Calculated properties

When O-covered Al(100) at a coverage of 0.8 O atoms/nm², starting from the clean surface (surface area of 1.27 nm² per cell) is calculated with r2SCAN+rVV10 (remark: a rebuilt layer, which a real surface needn't reach), the number of back bonds broken in the simulation cell is 8.

We ran r2SCAN+rVV10 on amorphous HfO₂ after Br-for-OH substitution at 5.0 nm⁻², from an initial OH coverage of 6.7 nm⁻² (surface area of 1.20 nm² per cell) (remark: a rebuilt layer, which a real surface needn't reach; one patch of a glass that a learned potential made) and found that its number of back bonds broken in the simulation cell is 2.

We ran r2SCAN+rVV10 on AlN(10-10), with one NH2 on each top Al and one H on each top N, after adsorbing 6.5 HCl per nm² (0.93 nm² cell) and found that its number of back bonds broken in the simulation cell is 0.0.

We ran r2SCAN+rVV10 on hydroxylated wurtzite ZnO(0001), with 5.6 bridging OH per nm², after replacing 3.7 OH per nm² by F (1.08 nm² cell) (remark: the polar slab has an unscreened field) and found that its number of back bonds broken in the simulation cell is 0.0.

When initially bare α-quartz SiO2(0001), closed by siloxane bridges, after replacing 0.7 O per nm² by 2 F each (1.44 nm² cell) is calculated with r2SCAN+rVV10, the number of back bonds broken in the simulation cell is 0.0.

We ran r2SCAN+rVV10 on Si(110), with one H on each top Si atom, after adsorbing 3.2 HF per nm² (1.25 nm² cell) (remark: a rebuilt layer, which a real surface needn't reach) and found that its number of back bonds broken in the simulation cell is 4.

We ran r2SCAN+rVV10 on O-covered Cu(111) at a coverage of 1.5 O atoms/nm², starting from the clean surface (surface area of 0.66 nm² per cell) and found that its number of back bonds broken in the simulation cell is 0.0.

We ran r2SCAN+rVV10 on rearranged NH₂/NH-terminated amorphous Si₃N₄ after replacement of 1.7 NH₂/nm² with F (surface area of 1.16 nm² per cell) (remark: one patch of a glass that a learned potential made) and found that its number of back bonds broken in the simulation cell is 0.0.

We ran r2SCAN+rVV10 on the initially clean α-Al₂O₃(0001) surface with 5.1 O atoms per nm² each replaced by 2 Br (surface area of 1.37 nm² per cell) (remark: a rebuilt layer, which a real surface needn't reach) and found that its number of back bonds broken in the simulation cell is 4.

When initially bare C-type (bixbyite) In₂O₃(111) after HF adsorption to a surface coverage of 3.4 per square nanometer (surface area of 1.78 nm² per cell) is calculated with r2SCAN+rVV10 (remark: a rebuilt layer, which a real surface needn't reach), the number of back bonds broken in the simulation cell is 3.

When Br-covered Ru(0001) at a coverage of 15.9 Br atoms/nm², starting from the clean surface (surface area of 0.76 nm² per cell) is calculated with r2SCAN+rVV10 (remark: a rebuilt layer, which a real surface needn't reach), the number of back bonds broken in the simulation cell is 17.

We ran r2SCAN+rVV10 on Si₀.₅Ge₀.₅(100)-(2×1), with one H on each dimer atom, after replacing 0.8 H per nm² by Br (surface area of 1.23 nm² per cell) (remark: one random arrangement of the alloy) and found that its number of back bonds broken in the simulation cell is 0.0.